Calculated properties

DFT (r2SCAN) gives cubic HfRe in Pm3̄m, #221 a net spin moment of 0.00 μB per atom. DFT (r2SCAN) gives tetragonal YNiBi₂ in P4/nmm, #129 a net spin moment of 0.00 μB per atom. r2SCAN0 gives KNaF2 in P4/nmm a net spin moment of 0.00 μB per atom. PBE+U gives monoclinic VP₂O₇ in P2₁/c, #14 (remark: the magnetic order is undecided) a net spin moment of 0.10 μB per atom. DFT (r2SCAN) predicts that monoclinic Lu₄P₂S₃ in Cm, #8 has a net spin moment of 0.00 μB per atom. hybrid DFT (HSE06) gives tetragonal Na₂GeVO₅ in P4/nmm, #129 a net spin moment of 0.00 μB per atom. r2SCAN+rVV10 predicts that rhombohedral SrCr(BO₃)₂ in R3̄, #148 (remark: the magnetic order is undecided) has a net spin moment of 0.20 μB per atom. r2SCAN+rVV10 predicts that monoclinic CsAgHfTe₃ in P2₁/m, #11 has a net spin moment of 0.00 μB per atom. DFT (r2SCAN) gives orthorhombic U₂Re₂Os in Cmcm, #63 a net spin moment of 0.02 μB per atom. DFT (r2SCAN) gives hexagonal ordered Cs₁.₅Na₁.₅Se₂Cl in P6̄2m, #189 a net spin moment of 0.00 μB per atom. DFT (r2SCAN) predicts that trigonal HfCu₂P₂ in P3̄m1, #164 has a net spin moment of 0.00 μB per atom. r2SCAN+rVV10 predicts that Cs3Zn4Sb5O18 in P-1 has a net spin moment of 0.00 μB per atom.